Computed values

Q: What does r2SCAN meta-GGA give for CaRuSn in P4/nmm?
A: The interband ε2 (3 eV) is 9.6 and the interband ε2 (5 eV) is 6.1.

Q: What does r2SCAN meta-GGA give for BaCd2F7 in I4/mmm?
A: The states at the Fermi level is 0.85 per eV per atom.

Task: estimate the r2SCAN+U result for Cr4OF11 in P1.
Answer: bulk modulus 50 GPa

Task: estimate the r2SCAN+SOC result for W3Se4S2 in P-6m2.
Answer: valence spin splitting 460 meV and conduction spin splitting 19 meV

Task: estimate the r2SCAN meta-GGA result for SrNi9P5 in P6_3/mmc.
Answer: resistivity times mean free path along worst axis 34.3 ×10⁻¹⁶ Ω m²

Task: estimate the r2SCAN meta-GGA result for YRhSi3 in I4mm.
Answer: permittivity at 633 nm (ε1) -0.28 and permittivity at 633 nm (ε2) 24

Task: estimate the r2SCAN meta-GGA result for HfZr3Sn2 in P-4m2.
Answer: states at the Fermi level per eV per atom of its element (Hf 5d) 0.94, states at the Fermi level per eV per atom of its element (Zr 4d) 0.85, states at the Fermi level per eV per atom of its element (Sn 5s) 0.007 and states at the Fermi level per eV per atom of its element (Sn 5p) 0.13

Q: What does r2SCAN meta-GGA give for CoNi3 in I4/mmm?
A: The states at the Fermi level per eV per atom of its element (Co 3d) is 1.14 and the states at the Fermi level per eV per atom of its element (Ni 3d) is 0.74.

Q: What does r2SCAN meta-GGA give for GdNi2GeSi in I4mm?
A: The formation energy is -0.77 eV per atom.

Q: What does r2SCAN meta-GGA give for Y2ZnS in Cmcm?
A: The reflectance (450 nm) is 29 %, the reflectance (550 nm) is 56 %, the reflectance (633 nm) is 64 % and the reflectance (650 nm) is 65 %.

Task: estimate the r2SCAN+U result for Mg3FeSi2O8 in P2_1/c.
Answer: site moments (Fe) 3.48 μB

Task: estimate the r2SCAN meta-GGA result for La2Zr3Sn4 in P21/c.
Answer: nearest neighbours (Zr–Sn) 2.90 Å and nearest neighbours (La–Sn) 3.20 Å